OsTcZr₂ (Fm3̄m), wavelength: 633, thickness: 10
functional: r²SCAN, for the best-conducting or the mean polarisation
energy of the lowest plasmon for the best-conducting or the mean polarisation: 12.55 eV